Compound, System, Method, Remark, Result
a-SiO2 with a surface OH coverage of 4.1 per nm², "reaction O-H* + AlMe2(OiPr) → O-AlMe(OiPr)* + CH4 (AlMe2(OiPr) = isopropoxodimethylaluminium) at a full inhibitor layer of bis(dimethylamino)dimethylsilane (bound by SiMe2(NMe2)2 + H* → SiC4H12N* + C2H7N; 2.1 per nm²), 1.45 nm² supercell, gas pressure 10 Pa", transition-state theory on rev-vdW-DF2//r²SCAN+rVV10, not checked against measurements; one patch of a glass that a learned potential made; the slab has a lower form; with estimated vibrations, "log10 of the net rate per site in s⁻¹, ignoring competing reactions (150 °C) -4.6; log10 of the net rate per site in s⁻¹, ignoring competing reactions (250 °C) -4.2; log10 of the net rate per site in s⁻¹, ignoring competing reactions (350 °C) -3.9"
(2×1)-O/W(110) with 1/2 ML of O at 3-fold sites, "reaction H2 → H* + H*, 1.13 nm² supercell, gas pressure 10 Pa", transition-state theory on optB88-vdW//r²SCAN+rVV10, r2SCAN+rVV10 missed its lab check on barriers; assumes that the H is carried off; the saddle may be that of another motion; with estimated vibrations, "log10 of the net rate per site in s⁻¹, ignoring competing reactions (150 °C) 2.6; log10 of the net rate per site in s⁻¹, ignoring competing reactions (250 °C) 2.9; log10 of the net rate per site in s⁻¹, ignoring competing reactions (350 °C) 3.0; log10 of the net rate per site in s⁻¹, ignoring competing reactions (450 °C) 3.2"
bare Cu(111), "reaction Hf(NMe2)4 → C8H23HfN4* + H* (by C-H scission; Hf(NMe2)4 = tetrakis(dimethylamido)hafnium) at a full inhibitor layer of hexanethiol (bound by HexSH → C6H13S* + ½ H2; 6.1 per nm²), 1.48 nm² cell, gas at 10 Pa", transition-state theory on rev-vdW-DF2//r²SCAN+rVV10, "not checked against measurements; a surface atom is drawn up, over an unknown barrier; an inhibitor lifts off the surface, over an unknown barrier; from a constrained structure, not a true saddle; includes a rearrangement of the surface; the final products' energy is unknown; with estimated vibrations", "log10 of the net rate per site in s⁻¹, ignoring competing reactions (150 °C) -45.8; log10 of the net rate per site in s⁻¹, ignoring competing reactions (250 °C) -38.1; log10 of the net rate per site in s⁻¹, ignoring competing reactions (350 °C) -32.8"
amorphous Si3N4 with 4.3 NH2 and 4.3 NH per nm², "reaction CHO2* + H2 → HCOOH + H* at a full inhibitor layer of HCOOH (bound by HCOOH + NH2* → CHO2* + NH3; 4.3 per nm²), 1.16 nm² cell, gas at 10 Pa", transition-state theory on ωB97M-V//r²SCAN+rVV10, r2SCAN+rVV10 missed its lab check on layers' densities and losses; its edge-sharing tetrahedra may be unusually reactive; one patch of a glass that a learned potential made; the loss may only thin the layer; the slab has a lower form, "log10 of the net rate per site in s⁻¹, ignoring competing reactions (150 °C) -23.3; log10 of the net rate per site in s⁻¹, ignoring competing reactions (250 °C) -18.4; log10 of the net rate per site in s⁻¹, ignoring competing reactions (350 °C) -15.0; log10 of the net rate per site in s⁻¹, ignoring competing reactions (450 °C) -12.6"
clean Ru(0001), "reaction Hf(MeCp)2Me(OMe) → C14H19HfO* + H* (by C-H scission; Hf(MeCp)2Me(OMe) = methoxo(methyl)bis(methylcyclopentadienyl)hafnium) at a full inhibitor layer of aniline (bound by aniline → C6H6N* + ½ H2; 1.9 per nm²), less one molecule per cell,, 1.57 nm² supercell, gas pressure 10 Pa", transition-state theory on rev-vdW-DF2//r²SCAN+rVV10, not checked against measurements; an unconfirmed saddle; assumes that the H is carried off; other bonds change too; with estimated vibrations, "log10 of the net rate per site in s⁻¹, ignoring competing reactions (150 °C) 4.1; log10 of the net rate per site in s⁻¹, ignoring competing reactions (250 °C) 4.1; log10 of the net rate per site in s⁻¹, ignoring competing reactions (350 °C) 4.0"
amorphous Al2O3 with 7.2 OH per nm², "reaction O-H* + AlMe3 → O-AlMe2* + CH4 (AlMe3 = trimethylaluminium) at a full inhibitor layer of bis(dimethylamino)dimethylsilane (bound by SiMe2(NMe2)2 + H* → SiC4H12N* + C2H7N; 1.8 per nm²), less one molecule per cell,, 1.11 nm² cell, gas at 10 Pa", transition-state theory on r²SCAN+rVV10, not checked against measurements; one patch of a glass that a learned potential made; the slab has a lower form; with estimated vibrations, "log10 of the net rate per site in s⁻¹, ignoring competing reactions (150 °C) 4.0; log10 of the net rate per site in s⁻¹, ignoring competing reactions (250 °C) 4.4; log10 of the net rate per site in s⁻¹, ignoring competing reactions (350 °C) 4.4"
a-HfO2 with a surface OH coverage of 6.7 per nm², "reaction Hf(NMe2)4 → HfC8H24N4(H)* (in which the surface's O-H bond parts, with what it took from the surface in brackets; Hf(NMe2)4 = tetrakis(dimethylamido)hafnium) at a full inhibitor layer of hexamethyldisilazane (bound by SiMe3(NHSiMe3) + H* → SiC3H9* + SiC3H11N; 2.5 per nm²), 1.19 nm² supercell, gas pressure 10 Pa", transition-state theory on r²SCAN+rVV10, "not checked against measurements; a product has no bond to the surface, and might desorb; one patch of a glass that a learned potential made; the product can fall back, so it assumes a further step that takes 1 s; with estimated vibrations", "log10 of the net rate per site in s⁻¹, ignoring competing reactions (150 °C) -14.0; log10 of the net rate per site in s⁻¹, ignoring competing reactions (250 °C) -15.3; log10 of the net rate per site in s⁻¹, ignoring competing reactions (350 °C) -16.2"
TiN(100) (clean surface), "reaction [C4H12NSi]* + Mo(NMe2)4 → NMe2* + [C4H12NSi]Mo(NMe2)3* (Mo(NMe2)4 = tetrakis(dimethylamido)molybdenum) at a full inhibitor layer of bis(dimethylamino)dimethylsilane (bound by SiMe2(NMe2)2 → SiC4H12N* + C2H6N*; 1.1 per nm²), 1.78 nm² supercell, gas pressure 10 Pa", transition-state theory on r²SCAN+rVV10, "not checked against measurements; a higher saddle may lie on the way; from a constrained structure, not a true saddle; its electronic state is in doubt; with estimated vibrations", "log10 of the net rate per site in s⁻¹, ignoring competing reactions (150 °C) -46.9; log10 of the net rate per site in s⁻¹, ignoring competing reactions (250 °C) -39.3; log10 of the net rate per site in s⁻¹, ignoring competing reactions (350 °C) -34.0"